Simulation summary

orthorhombic TiNbO₄(100) surface (Cmmm), 10.0 Å thick film / GGA-PBEsol / density of states N(E) averaged over approximately E_F ± 0.2 eV 0.451 states/eV per atom
TaMoSe4 (Cm), sheet, 2 layers / LDA / density of states N(E) averaged over approximately E_F ± 0.2 eV 0.605 states/eV per atom
trigonal Sc₂LuN₃ (P3̄m1) / GGA-PBEsol / density of states N(E) averaged over approximately E_F ± 0.2 eV 0.025 states/eV per atom
Cu (copper), (001) thin film, ~7 Å thick, outermost Cu replaced by Sn / GGA-PBEsol / density of states N(E) averaged over approximately E_F ± 0.2 eV 0.285 states/eV per atom
Ni₅Pd, (100) thin film, roughly 8 Å in thickness, a {110} face of the cubic parent, outermost nickel substituted with manganese / GGA-PBE / density of states N(E) averaged over approximately E_F ± 0.2 eV 0.864 states/eV per atom / DOS spin polarization near E_F -55.54 % / maximum local spin moment 4.012 Bohr magnetons
orthorhombic NiPdCoMn(110) surface (Pmm2), 4.3 Å thick film / GGA-PBE / density of states N(E) averaged over approximately E_F ± 0.2 eV 1.085 states/eV per atom / DOS spin polarization near E_F -65.54 % / maximum local spin moment 3.806 Bohr magnetons
rhombohedral CoPtOSe(112̄0) surface (R3m), 4.7 Å thick film / revPBE / density of states N(E) averaged over approximately E_F ± 0.2 eV 0.905 states/eV per atom
NiSi (nickel monosilicide), (001) thin film, ~11 Å thick, outermost Si replaced by Al / GGA-PBE / density of states N(E) averaged over approximately E_F ± 0.2 eV 0.360 states/eV per atom
hexagonal NbC (columbium carbide) (P6₃/mmc) / GGA-PBE / density of states N(E) averaged over approximately E_F ± 0.2 eV 0.481 states/eV per atom
CoNiSi2 (Pmm2), (110) surface, 6.6 Å film / GGA-PBE / density of states N(E) averaged over approximately E_F ± 0.2 eV 0.593 states/eV per atom / DOS spin polarization near E_F -3.05 %
monoclinic SnTiSe₄ (C2/m) / LDA / density of states N(E) averaged over approximately E_F ± 0.2 eV 0.369 states/eV per atom
monoclinic Ni₂GeSi (P2₁) / GGA-PBEsol / density of states N(E) averaged over approximately E_F ± 0.2 eV 0.389 states/eV per atom
orthorhombic NiCoGeSi (Pmm2) / LDA / density of states N(E) averaged over approximately E_F ± 0.2 eV 0.514 states/eV per atom / mean carrier speed at the Fermi energy 3.195 10⁵ m/s
tetragonal Mo₂W₂Ta(110) surface (I4/mmm), 9.0 Å thick film / GGA-PBEsol / density of states N(E) averaged over approximately E_F ± 0.2 eV 0.737 states/eV per atom
rhombohedral CuMn₄(101̄1) surface (R3̄m), 4.2 Å thick film / GGA-PBEsol (remark: doubtful) / density of states N(E) averaged over approximately E_F ± 0.2 eV 1.368 states/eV per atom
4H hexagonal metallic silver(0001) surface, 12.1 Å thick film / GGA-PBEsol / density of states N(E) averaged over approximately E_F ± 0.2 eV 0.273 states/eV per atom
hexagonal ReZrSi(101̄0) surface (P6̄2m), 18.0 Å thick film / GGA-PBEsol / density of states N(E) averaged over approximately E_F ± 0.2 eV 0.455 states/eV per atom
alpha-Ta2C (P-3m1), (10-10) surface, 10.8 Å film / GGA-PBE / density of states N(E) averaged over approximately E_F ± 0.2 eV 0.696 states/eV per atom
cubic BiPb(001) surface (Fm3̄m), 16.0 Å thick film / LDA / density of states N(E) averaged over approximately E_F ± 0.2 eV 0.738 states/eV per atom
orthorhombic Nb₂TiN₃(010) surface (Cmcm), 7.6 Å thick film / r²SCAN / density of states N(E) averaged over approximately E_F ± 0.2 eV 0.443 states/eV per atom
tetragonal Hf₃Ge₂ (P4/mbm) / GGA-PBEsol / density of states N(E) averaged over approximately E_F ± 0.2 eV 0.706 states/eV per atom
rhombohedral CuMn(101̄0) surface (R3̄m), 5.6 Å thick film / rev-vdW-DF2 (remark: doubtful) / density of states N(E) averaged over approximately E_F ± 0.2 eV 1.317 states/eV per atom
BaSi, (100) film, about 7 Å thick, with Ca for the outermost Ba / GGA-PBEsol / density of states N(E) averaged over approximately E_F ± 0.2 eV 0.639 states/eV per atom
orthorhombic TiZrSi₂(100) surface (Pmn2₁), 5.6 Å thick film / LDA / density of states N(E) averaged over approximately E_F ± 0.2 eV 0.555 states/eV per atom